DFT results

With r²SCAN, we obtain for an undercoordinated Si atom (two bonds to O, one to Si, one dangling) near the boundary between SiO₂ and the (110) surface of Si₀.₇₅Ge₀.₂₅ strained to a Si substrate (1.4 Å into the amorphous SiO2 from interface 1, total charge 0, reaction: Si• + HCl → Si-Cl + H) (remark: one path at one site in one model; not checked against measurements) a formation energy of the initial state from the neutral dangling bond and gas-phase HCl of 0.43 eV, a transition-state energy relative to the isolated neutral dangling bond and gas-phase HCl of 1.00 eV, a ΔEFS vs. DB⁰ + HCl(g) of 0.38 eV and a ΔE_rxn (separated reactants → separated products) of 0.40 eV. Calculations on an O₂Si-back-bonded Si dangling bond near the SiO₂/Si(110) interface (1.4 Å into the amorphous SiO2 from interface 1, total charge 0, reaction: Si• + HCl → Si-Cl + H) with HISS (remark: one path at one site in one model; not checked against measurements) yield a formation energy of the initial state from the neutral dangling bond and gas-phase HCl of 0.56 eV, a transition-state energy relative to the isolated neutral dangling bond and gas-phase HCl of 1.36 eV, a ΔEFS vs. DB⁰ + HCl(g) of 0.45 eV and a ΔE_rxn (separated reactants → separated products) of 0.35 eV. With RPBE, we obtain for a Si dangling bond (backed by two Si and one O) near the interface of Al2O3 on Si(001) (0.6 Å into the Si from interface 1, the upper (001) face of Si against Al2O3, total charge 0, reaction: Si• + HCl → Si-Cl + H) (remark: one path at one site in one model; the released atom ends up bonded, not free; not checked against measurements) a formation energy of the initial state from the neutral dangling bond and gas-phase HCl of 1.68 eV and a ΔE_rxn (separated reactants → separated products) of 1.68 eV. Calculations on •Si≡(Ge,O,Si) dangling bond near the interface of the HfO₂/SiO₂/Si₀.₇₅Ge₀.₂₅(001) stack with the Si₀.₇₅Ge₀.₂₅ strained to Si (0.6 Å into the Si0.75Ge0.25 from interface 1, the upper (001) face of Si0.75Ge0.25 against SiO2, total charge 0, reaction: Si• + HCl → Si-Cl + H) with HISS (remark: one path at one site in one model; the molecule starts bonded to another atom; the released atom ends up bonded, not free; an end point may not be fully relaxed; not checked against measurements) yield a formation energy of the initial state from the neutral dangling bond and gas-phase HCl of -0.56 eV. Calculations on a Si dangling bond (backed by three O) near the interface of SiO2 on the polar faces of 4H-SiC (4.6 Å into the amorphous SiO2 from interface 1, the Si face, (0001), of 4H-SiC against SiO2, total charge 0, reaction: Si• + HCl → Si-Cl + H) with RPBE (remark: one path at one site in one model; not checked against measurements) yield a formation energy of the initial state from the neutral dangling bond and gas-phase HCl of 0.56 eV, a transition-state energy relative to the isolated neutral dangling bond and gas-phase HCl of 1.03 eV, a ΔEFS vs. DB⁰ + HCl(g) of 0.59 eV and a ΔE_rxn (separated reactants → separated products) of 0.38 eV.